Computed values

[LDA] Ba5AgZn4 [P4/mmm], (110) slab, slab thickness = 11.3 Å: calculated Eg = 0.0 eV
[HSE06] MgHgO2 [C2/c], (001) surface, 10.7 Å film: calculated Eg = 3.7 eV
[r2SCAN] Ni4Cu [I4/mmm]: calculated Eg = 0.0 eV
[PBEsol] Zr3Hf2TiPd6 [Cmmm]: calculated Eg = 0.0 eV
[rev-vdW-DF2] Nb4GaC2P [P-6m2]: calculated Eg = 0.0 eV
[PBEsol] Ba2CdP2 [Cmc2_1]: calculated Eg = 0.7 eV
[HISS] LaAuGe, (11-20) thin film, thickness ≈ 9 Å, indices referred to the ordered cell, Cd substituted for the outermost Au: calculated Eg = 0.0 eV
[HSE06] YNiP2 [I-4m2], (100) surface, 5.7 Å film: calculated Eg = 0.0 eV
[HSE06] Sc3Zn4Al2 [C2/m], (001) slab, slab thickness = 14.5 Å: calculated Eg = 0.0 eV
[SCAN+rVV10] SrSnTeO6 [P312]: calculated Eg = 3.4 eV
[r2SCAN] Zr2NiCu [P21/m], (010) surface, 8.3 Å film: calculated Eg = 0.0 eV
[HSE06] AlGa7Ge4O20 [P2]: calculated Eg = 4.5 eV